Calculated properties

According to r2SCAN, Re5WSc3 (P63/mcm, no. 193) has a density of 13.29 g/cm³, an energy above competing phases of -1 meV/atom, a cohesive energy of 6.74 eV/atom and a states at Fermi level of 0.51 per eV per atom. According to r2SCAN, BeZnS2 (Cm, no. 8) has a density of 3.41 g/cm³ and a cohesive energy of 3.87 eV/atom. According to r2SCAN, Re3MoHfPa (P63mc, no. 186) has a density of 16.15 g/cm³, an energy above competing phases of 130 meV/atom, a cohesive energy of 6.97 eV/atom and a states at Fermi level of 1.14 per eV per atom. According to r²SCAN+rVV10, HfCdY2Rb4O8 (C2/m, no. 12) has a density of 6.03 g/cm³, an energy above competing phases of 21 meV/atom and a cohesive energy of 5.36 eV/atom.